Simulation summary

compound, symmetry, method, result
Al3 Co2 Pt1, P4/mmm, DFT (r2SCAN), incompressibility 186 GPa
Br9 Ge1 Mn2 Rb3, P-3m1, r²SCAN+U+rVV10 shifted to the HSE06 gap, refractive index at 589 nm (E ⊥ c) 2.09; refractive index at 589 nm for light polarized along c 2.08
La1 Sc1 Si4, Pbam, DFT (r2SCAN), interband ε2 at 0.5 eV 111; interband ε2 at 0.75 eV 65; interband ε2 at 1 eV 42; interband ε2 at 1.25 eV 38; interband ε2 at 1.5 eV 33; interband ε2 at 2 eV 23
Cs3 S6 Th1 Y2, C2/m, r²SCAN+rVV10, "bare plasma frequency ωpl 2.19 eV; rms electron group velocity at EF 4.13 ×10⁵ m/s; resistivity–mean free path product (ρλ) 44.0 ×10⁻¹⁶ Ω m²; ωp,min 1.90 eV; largest principal plasma frequency 2.33 eV; electrical resistivity times electron mean free path (ρ·λ) for transport along the best axis 39.7 ×10⁻¹⁶ Ω m²"
Al3 Ru1 Sc2, R-3m, DFT (r2SCAN), size of the Ru NMR quadrupolar coupling CQ 17.4 MHz; highest-frequency Ru NQR line 5.23 MHz; Vzz(Al) -2.26 ×10²¹ V/m²; asymmetry parameter of the electric field gradient at Al 0.18; size of the Al NMR quadrupolar coupling CQ 8.00 MHz; highest-frequency Al NQR line 2.38 MHz
Au1 Mg1 Pd1 Y1, F-43m, DFT (r2SCAN), calculated E_gap with SO coupling 0.00 eV
As1 S3 Te1, P21/c, r²SCAN+rVV10, mean As Bader volume 21.5 Å^3; mean Te Bader volume 25.1 Å^3; mean S Bader volume 28.0 Å^3
Ta2Ga2Al, C2/c, DFT (r2SCAN), N(EF) with SOC 0.41 per eV per atom
Ca1 Pd5, P6/mmm, DFT (r2SCAN), interband ε2 at 0.5 eV 38; interband ε2 at 0.75 eV 38; interband ε2 at 1 eV 50; interband ε2 at 1.25 eV 41; interband ε2 at 1.5 eV 27; interband ε2 at 2 eV 16
Ta3SiC2, P63/mmc, DFT (r2SCAN), "bare plasma frequency ωpl 5.11 eV; rms electron group velocity at EF 5.18 ×10⁵ m/s; resistivity–mean free path product (ρλ) 10.8 ×10⁻¹⁶ Ω m²; ωp,min 4.71 eV; largest principal plasma frequency 5.83 eV; electrical resistivity times electron mean free path (ρ·λ) for transport along the best axis 9.36 ×10⁻¹⁶ Ω m²"
Al2 Sr2 Zn1, C2/m, DFT (r2SCAN), interband ε2 at 3 eV 12; interband ε2 at 5 eV 3.8
Ag1 Ca2 Cu1, P21/m, DFT (r2SCAN), Ca 3d partial density of states at the Fermi level per eV per Ca atom 0.54; Cu 3d partial density of states at the Fermi level per eV per Cu atom 0.057; Ag 4d partial density of states at the Fermi level per eV per Ag atom 0.032
Au1 Br3 Cs6 I2, C2/m, r²SCAN+rVV10, electron density-of-states effective mass 1.2 m₀; effective density of states in the conduction band at 300 K 3.5e+19 cm⁻³; energy offset of the second conduction band from the first 0.34 eV; mh 7.9 m₀; density of states effective mass of holes 7.0 m₀; valence band effective density of states Nv at 300 K 4.7e+20 cm⁻³
Rb2ThSi3O9, P63/m, DFT (r2SCAN), energy separation ΔE to the next valence band 0.00 eV
Ge1 Ni1 Zn1, I4/mmm, DFT (r2SCAN), E_f -0.18 eV/atom
Mg1 Pd3 Sc4, P4/mmm, DFT (r2SCAN), Vzz(Sc) 0.67 ×10²¹ V/m²; asymmetry parameter of the electric field gradient at Sc 1; size of the Sc NMR quadrupolar coupling CQ 3.55 MHz; highest-frequency Sc NQR line 0.679 MHz; Vzz(Mg) 0.01 ×10²¹ V/m²
C15 PuRu2, -, DFT (r2SCAN), E_f -0.20 eV/atom
Cl6 Nb1 Tl2, I4/mmm, hybrid DFT (HSE06), calculated band gap 1.44 eV
Ba2Ca3Rh2, C2/m, DFT (r2SCAN), interband ε2 at 0.5 eV 43; interband ε2 at 0.75 eV 26; interband ε2 at 1 eV 20; interband ε2 at 1.25 eV 17; interband ε2 at 1.5 eV 18; interband ε2 at 2 eV 16
saltonseaite (K3NaMnCl6), -, r²SCAN+U+rVV10, mean local plus induced spin moment per Mn atom 5 μB
SrMg4Ir, Pmma, DFT (r2SCAN), interband ε2 at 3 eV 8.4; interband ε2 at 5 eV 3.3
C1 Ge1 Ti1 V1, P-6m2, DFT (r2SCAN), d(log moment)/d(log volume) 5.20; bulk modulus of elasticity 175 GPa
Al1 Ca1 Nb1 O5, C2/c, DFT (r2SCAN), volume 12.6 Å³/atom
Mg1 Pd1 Te1, Pnma, DFT (r2SCAN), Vzz(Mg) -1.80 ×10²¹ V/m²; asymmetry parameter of the electric field gradient at Mg 0.48; size of the Mg NMR quadrupolar coupling CQ 8.65 MHz; highest-frequency Mg NQR line 2.49 MHz; Vzz(Pd) -3.97 ×10²¹ V/m²; asymmetry parameter of the electric field gradient at Pd 0.63
Br8 Co2 Sb1, C2/m, r²SCAN+U+rVV10, total magnetic moment per atom 0.00 μ_B/atom
Al1 Cr4 S8, F-43m, hybrid DFT (HSE06), calculated band gap 0.00 eV
Ga3 Pd2 Sr1, P6/mmm, DFT (r2SCAN), mean Sr Bader volume 18.1 Å^3; mean Pd Bader volume 20.0 Å^3; mean Ga Bader volume 17.9 Å^3
Cr1 I1 O8 S2, C2/m, hybrid DFT (HSE06), size of the largest magnetic moment inside any chromium atomic sphere 2.45 μB
Mg1 Rh4 Sc3, R-3m, DFT (r2SCAN), resistivity–mean free path product along the worst axis 14.8 ×10⁻¹⁶ Ω m²
Ir1 Mg1 Ru1 Ti1, F-43m, DFT (r2SCAN), N(EF) 0.66 per eV per atom
Pd1 Si64, R-3m, r²SCAN + SOC, valence-band spin splitting 0.00 meV; spin-splitting parameter α of the valence band 0.00 eV Å; energy separation of the spin-split conduction bands 0.00 meV; spin-splitting coefficient αCB 0.00 eV Å
C6H21BN3P, Cc, r²SCAN+rVV10, me* 1.00 m₀